We ran r2SCAN on a complex of substitutional Nb on the Hf site and interstitial O in monoclinic hafnia (P2₁/c, No. 14) (lowest-energy configuration for each charge state) (remark: not checked against measurements) and found that its (-1/-2) defect level above the top of the valence band is 3.61 eV, its linear pressure coefficient of ε(-1/-2) − E_VBM is 25 meV/GPa and its pressure coefficient of the depth of the (-1/-2) charge transition level below the conduction band edge is -19 meV/GPa.
We ran PBEsol on Cu in place of Al at the NiAl(110) / 3C-SiC(111) (Si-terminated) coincidence interface (solute coverage 1 atom per 1.16 nm², 10:14 coincidence cell, 10.9° rotation, SiC strained 1.4% and -0.6%) (remark: the same calculation in r2SCAN missed its lab check; an idealized interface, with no sites tried inside the SiC) and found that its Rice-Wang change in work of separation per solute atom, solute on the NiAl fracture surface (negative if embrittling) is 0.36 eV.
We ran r2SCAN+rVV10 with HSE06 band edges on interstitial Co in stibnite antimony sulfide (remark: a lower state may be missing; less sure for a partly filled d or f shell; a charge may not be stable; an unsure finite-size correction) and found that its (-3/-5) defect level above the top of the valence band is 1.55 eV and its (-3/-5) defect level below the bottom of the conduction band is 0.28 eV.
We ran HSE06 ΔSCF on r2SCAN geometries on an O atom (neighbours Ga at 1.82 Å (which has 4 O), Zn at 1.96 Å (4 O), Zn at 1.97 Å (4 O)) in amorphous Ga-Zn-O with Ga:Zn = 1:5 (pristine, quenched model 4) (remark: not checked against measurements; a learned potential made the glass) and found that its O 1s core-level binding energy shift relative to the O average in the defect-free film is -0.01 eV.